DFT results

Task: estimate the harmonic transition-state theory on optB88-vdW//rev-vdW-DF2 result for the reaction HBr* + O* → OH* + Br* on Mo(110) (remark: the same calculation in rev-vdW-DF2 missed its lab check on barriers).
Answer: log10 of the forward rate constant in s⁻¹ (200 °C, per site at unit coverages) 12.0, log10 of the forward rate constant in s⁻¹ (300 °C, per site at unit coverages) 12.1, log10 of the forward rate constant in s⁻¹ (400 °C, per site at unit coverages) 12.1 and log10 of the backward rate constant in s⁻¹ (300 °C, per site at unit coverages) 1.1

Q: What does harmonic transition-state theory on r2SCAN+rVV10//rev-vdW-DF2 give for CH3N(CH2)NH2* + O* -> CH3N(CH)NH2* + OH* on Ru (0001) (remark: the same calculation in rev-vdW-DF2 missed its lab check on barriers)?
A: The log10 of the forward rate constant in s⁻¹ (200 °C, per site at unit coverages) is -2.8, the log10 of the forward rate constant in s⁻¹ (300 °C, per site at unit coverages) is 0.0, the log10 of the forward rate constant in s⁻¹ (400 °C, per site at unit coverages) is 2.0 and the log10 of the backward rate constant in s⁻¹ (300 °C, per site at unit coverages) is 4.6.

Task: estimate the harmonic transition-state theory on optB88-vdW//rev-vdW-DF2 result for the elementary step SiF2CH3* → CH3* + SiF2* on NiSi(111) with mixed Ni/Si termination (remark: the same calculation in rev-vdW-DF2 missed its lab check on barriers; a stray imaginary mode, so a lower structure may lie near).
Answer: log10 of the forward rate constant in s⁻¹ (200 °C) 2.2, log10 of the forward rate constant in s⁻¹ (300 °C) 4.0, log10 of the forward rate constant in s⁻¹ (400 °C) 5.3 and log10 of the backward rate constant in s⁻¹ (300 °C, per site at unit coverages) 1.1

Task: estimate the harmonic transition-state theory on r2SCAN+rVV10//rev-vdW-DF2 result for the splitting of surface-bound HCl into adsorbed chlorine and hydrogen atoms on Si-terminated TaSi2(10-12) (remark: the same calculation in rev-vdW-DF2 missed its lab check on barriers).
Answer: log10 of the forward rate constant in s⁻¹ (200 °C) 11.2, log10 of the forward rate constant in s⁻¹ (300 °C) 11.3, log10 of the forward rate constant in s⁻¹ (400 °C) 11.3, log10 of the backward rate constant in s⁻¹ (300 °C, per site at unit coverages) -1.6 and log10 of the reaction probability per collision from the gas (300 °C) -0.8

Task: estimate the harmonic transition-state theory on RPBE//rev-vdW-DF2 result for OSiO* -> SiO* + O* on PtSi(011) with Si termination, in the b < a < c setting.
Answer: log10 of the forward rate constant in s⁻¹ (200 °C) -4.9, log10 of the forward rate constant in s⁻¹ (300 °C) -1.8 and log10 of the forward rate constant in s⁻¹ (400 °C) 0.4

Q: What does harmonic transition-state theory on optB88-vdW//rev-vdW-DF2 give for CCH2CH2CCCHCHC* dissociation into CCH2CH2C* and CCHCHC* on O-precovered Ir(111) (5.8 O/nm²) (slab cell with a surface area of 1.03 nm²) (remark: the same calculation in rev-vdW-DF2 missed its lab check on clean surfaces' barriers; the layer rearranges into a higher form than its reference, and a lower one may exist; the barrier may be too high, as the path starts above the reactants' lowest state)?
A: The log10 of the forward rate constant in s⁻¹ (200 °C) is -2.8, the log10 of the forward rate constant in s⁻¹ (300 °C) is 0.1 and the log10 of the forward rate constant in s⁻¹ (400 °C) is 2.1.

Task: estimate the harmonic transition-state theory on optB88-vdW//rev-vdW-DF2 result for the reaction Ti(cyclo[CCHCHCHCH])* → Ti* + cyclo[CCHCHCHCH]* on Al-terminated γ-TiAl(110) (remark: the same calculation in rev-vdW-DF2 missed its lab check on barriers).
Answer: log10 of the forward rate constant in s⁻¹ (200 °C) -9.1, log10 of the forward rate constant in s⁻¹ (300 °C) -5.2, log10 of the forward rate constant in s⁻¹ (400 °C) -2.5 and log10 of the backward rate constant in s⁻¹ (300 °C, per site at unit coverages) 9.8

Task: estimate the harmonic transition-state theory on r2SCAN+rVV10//rev-vdW-DF2 result for breakdown of CHC(C)NCHC already adsorbed on nickel (111) into CCHNCC* and CH* (remark: the same calculation in rev-vdW-DF2 missed its lab check on barriers).
Answer: log10 of the forward rate constant in s⁻¹ (200 °C) 6.0, log10 of the forward rate constant in s⁻¹ (300 °C) 7.3, log10 of the forward rate constant in s⁻¹ (400 °C) 8.2 and log10 of the backward rate constant in s⁻¹ (300 °C, per site at unit coverages) 4.7